First-principles data

* (11-22) hexagonal Zn2Ag3Ba surface (P6/mmm, no. 191): r2SCAN+rVV10 surface energy γ 0.97 J m-2
* (210) tetragonal ZnBa3ON2 surface (P4/mmm, no. 123): r2SCAN+rVV10 surface energy γ 0.62 J m-2
* (10-1) monoclinic RhZnB4C16N16 surface (C2/m, no. 12): r2SCAN+rVV10 surface energy γ 0.25 J m-2
* (103) tetragonal CdCuAgGeSe4 surface (I-4, no. 82): r2SCAN+rVV10 surface energy γ 0.51 J m-2